Simulation summary

Compound	Space group	System	Theory	Remark	Result
orthorhombic MgZnHg2SeTe3	Amm2	-	PBEsol	-	V/N 30.8 Å³/atom
orthorhombic AsF3	Ama2	-	G0W0+BSE	-	binding energy of the lowest zero-momentum exciton 2.104 eV; energy of the lowest optically active exciton 7.652 eV; photon energy at which the absorption coefficient reaches 10 μm⁻¹ 7.434 eV; reflectance at 589 nm 4.158 %; n(589 nm) 1.512; n(193 nm) 1.798
rhombohedral ZnAl4Sb4Te	R3m	-	HSE06	doubtful: it includes the strain energy of another functional's geometry	formation energy -0.34 eV atom⁻¹
triclinic K2H4CoS2O10	P-1	-	PBEsol	-	V/N 11.5 Å³/atom
hexagonal BaZrAs2	P6_3/mmc	-	BLYP	-	electronic density of states near the Fermi level (within about 0.2 eV) 0.181 states/eV per atom
orthorhombic Ga5Al3Bi8	Amm2	-	PBEsol	-	theoretical electronic band gap 0.00 eV
V3WSi2C6	P3m1	P3m1 order with 8% unlike pairs	rMS-RPBEl	doubtful: the average over energy may be far from the value at the Fermi level itself, and can even change the other way	electronic density of states near the Fermi level (within about 0.4 eV) 0.464 states/eV per atom
InGeTe3	P-31m	+1% biaxial strain in the (0001) plane, other dimensions held	N12-SX	-	theoretical direct band gap 1.270 eV
tetragonal Ti2MnFeIr2Al2	P-4m2	-	MS0	-	formation energy -0.87 eV atom⁻¹
rhombohedral Ti2W3	R-3m	-	HSE06	-	theoretical electronic band gap 0.00 eV
hexagonal Sc5BSn3	P6_3/mcm	-	PBEsol	-	V/N 20.3 Å³/atom
MgTaRh2	P4/mmm	-	optPBE-vdW	-	reflectance at 589 nm 48.15 %; n(589 nm) 3.162; extinction coefficient at 589 nm 2.659; n(193 nm) 1.119; extinction coefficient at 193 nm 2.410
tetragonal HfZrO4	I4_1/amd	-	PBE0@PBE	-	theoretical direct band gap 6.202 eV
C18H15BrF3NO	P1	-	r2SCAN+rVV10	doubtful	hole effective mass (harmonic mean over directions) 4.298 m0
monoclinic Rh4CoNiAl6	C2/m	-	r2SCAN	-	mean Co-site bond distance (CN = 14) 2.696 Å
CoPdNi2Si4	Pm	+3% biaxial strain in the (001) plane	MS-B86bl	-	theoretical electronic band gap 0.00 eV